| crystal | space group | system | theory | remark | result |
|---|---|---|---|---|---|
| (100)-oriented Ce2LiO3H surface | Immm, #71 | 3.4-Å-thick slab | PBEsol | - | z_max − z_min of the slab's atomic positions 2.947 Å; minimum interatomic distance 1.900 Å |
| Al3InP3As | C2, #5 | P_As[0], relative to the pure elements, supercell of 48 atoms | HSE06 | doubtful: it includes the strain energy of another functional's geometry | E_f -0.25 eV |
| SrCaGe | F-43m | (110) surface, 10.4 Å film | r²SCAN | - | specific surface energy 0.68 J m-2 |
| CaBa5 | P4/mmm, #123 | V_Ba[0] (next to 8 Ba), 24-atom supercell | r2SCAN+SOC | - | electronic density of states near the Fermi level (within about 0.4 eV) 1.545 states/eV per atom |
| TiNb2As | I-4 | (110) surface, 14.4 Å film | PBEsol | - | electron work function 3.58 eV |
| (010)-oriented Zn5NiSc6 surface | Cmmm, #65 | 20.8-Å-thick slab | r2SCAN+rVV10 | - | electron work function 3.95 eV |
| ZrTa3Ir4Si4 | Pm | neutral Ta vacancy (next to 6 Ir, 5 Si, 2 Ta and 2 Zr), 24-atom cell, from the pure elements | PBEsol | - | E_f 3.17 eV |
| Al2In2Sc4ON7 | Cm, #8 | middle dopant pair | r²SCAN | - | theoretical largest Eg near the Fermi energy 1.459 eV; theoretical HOMO-LUMO energy gap ΔEHL 0.000 eV |
| Cu2AgCo | R3m, #160 | - | PET-OMat-S (machine-learned potential) | - | single-crystal elastic constant C44 37.17 GPa; VRH Poisson's ratio 0.348; polycrystalline P-wave velocity 4.553 km s⁻¹; aggregate shear-wave velocity VS 2.200 km s⁻¹; θD^el 311.5 K |
| BeCdGe2P4 | I-4 | Ag substituting for Cd, 1 in 5 | LDA | - | theoretical largest Eg near the Fermi energy 0.769 eV; theoretical HOMO-LUMO energy gap ΔEHL 0.000 eV |
| MgCdZn8Te10 | P1 | neutral Zn vacancy (site 2 of 8), 40-atom cell | DD-r2SCANH | - | theoretical largest Eg near the Fermi energy 1.742 eV; theoretical HOMO-LUMO energy gap ΔEHL 0.000 eV |
| (10-11)-oriented AlGa2La4 surface | R-3m, #166 | 13.3-Å-thick slab | r²SCAN | - | electronic density of states near the Fermi level (within about 0.2 eV) 0.772 states/eV per atom |
| Y3GeTe2 | C2/m | - | PBEsol | - | bulk modulus B0 67 GPa |
| scheelite-type VYO4 | - | In_Y, substitution level 1/4 | r²SCAN | - | ΔE_sub 6.36 eV |
| Mn2Ge | I4/mmm | (001) surface, 12.3 Å film | r²SCAN | doubtful | electronic density of states near the Fermi level (within about 0.2 eV) 0.502 states/eV per atom; near-EF spin polarization -44.30 % |
| (110)-oriented ZnAgYLa surface | P4mm, #99 | 10.2-Å-thick slab | PBEsol | - | specific surface energy 1.03 J m-2 |
| CuCo2Ru | P4/mmm, #123 | Fe_Cu, substitution level 1/8 | PBEsol | doubtful | electronic density of states near the Fermi level (within about 0.4 eV) 1.290 states/eV per atom; near-EF spin polarization -26.54 %; total magnetic moment per cell 32.03 μ_B; largest atomic spin magnetic moment 1.735 μ_B |
| Pt4Pd2Fe2V | Cm, #8 | - | MACE-MPA-0 (machine-learned potential) | - | aggregate shear-wave velocity VS 2.381 km s⁻¹; θD^el 325.5 K |
| TaSiP | - | (100)-oriented slab, ≈8-Å-thick layer with the outermost Ta substituted by Nb, indices in the ordered crystal's lattice basis | LDA | - | theoretical band gap 0.00 eV |
| (100)-oriented CrTiHf2N4 surface | I-4m2, #119 | 6.6-Å-thick slab | r2SCAN+rVV10 | doubtful: it includes the strain energy of another functional's geometry | specific surface energy 1.68 J m-2 |
| CrRuIrGa | F-43m | (110) surface, 10.5 Å film | BEEF-vdW | not the ground state | total magnetic moment per atom 0.52 Bohr magnetons per atom |
| InYSe3 | P3m1, #156 | V_In[0], 35-atom supercell | rVV10 | doubtful | theoretical largest Eg near the Fermi energy 0.633 eV |
| Au2Ag3 | Fdd2 | - | HSE06 | - | theoretical band gap 0.00 eV |
| 1T-TaS2 | - | Sb_Ta, substitution level 1/9 | r²SCAN | doubtful: it includes the strain energy of another functional's geometry | ΔE_sub 2.97 eV |